DFT results

- Al₂GaP₂As in Imm2, no. 44: PET-MAD-S 1.6 (machine-learned potential) heat of formation -0.63 eV/atom
- Zr₄H₇O in P-43m, no. 215: DFT-PBE heat of formation -0.89 eV/atom
- IrPtCo2Si4 in Pm, 2 + 2 superlattice: DFT-PBE heat of formation -0.62 eV/atom
- Mg₂SnGeO₆ in Cm, no. 8, SL with (m, n) = (1, 1): DFT-PBE (remark: doubtful: it includes the strain energy of another functional's geometry) heat of formation -1.94 eV/atom
- Pb₂CSn in P3m1, no. 156: DFT-PBE heat of formation 0.76 eV/atom
- Zn₄TeSSe₂ in P3m1, no. 156, SL with (m, n) = (1, 1): PET-MAD-S 1.6 (machine-learned potential) heat of formation -0.80 eV/atom
- Cu4O2SeS in P21, 2 + 2 superlattice: DFT-PBEsol heat of formation -0.33 eV/atom
- In2PSb in P-4m2: WC (remark: doubtful: it includes the strain energy of another functional's geometry) heat of formation -0.10 eV/atom
- CuCoNiGe₂ in Pm, no. 6, SL with (m, n) = (2, 2): SevenNet-l3i5 (machine-learned potential) heat of formation -0.24 eV/atom
- YAlO3 in R-3c: DFT-PBEsol heat of formation -3.45 eV/atom; vs expt.: YAlO3 (perovskite, Pnma): formation enthalpy = -1813.4 kJ/mol (298 K)
- CdHgZn2S2Se2 in P3m1, 2 + 2 superlattice: PET-OMAD-S (machine-learned potential) heat of formation -0.55 eV/atom
- Ta₂MoWCN in Pm, no. 6, SL with (m, n) = (1, 1): PET-MAD-S 1.6 (machine-learned potential) heat of formation -0.51 eV/atom